Q: What does HSEsol give for YScSb [P4/nmm]?
A: The density of states N(E) averaged over approximately E_F ± 0.2 eV is 0.608 states/eV per atom, the Hill shear modulus is 50.80 GPa, the E_Hill is 125.7 GPa, the elastic modulus C11 is 126.8 GPa, the elastic modulus C12 is 64.12 GPa and the elastic modulus C13 is 41.11 GPa.